Simulation summary

(101) surface of α-cristobalite SiO₂ bearing 2.4 trimethylsiloxy and 2.4 OH groups per square nanometer, O atom (bonded to C and Al) of intact adsorbed AlMe2(OiPr), areal coverage of 0.61 per square nanometer by PBEsol ΔSCF on r2SCAN+rVV10 geometries (remark: its lab check passed, but had no case like this; one of several forms of this termination) => O 1s XPS peak position on a binding-energy scale zeroed at the adsorbate-free surface's vacuum level and calibrated with one measured line 535.19 eV, EB(O 1s) − EB(substrate O 1s) -2.03 eV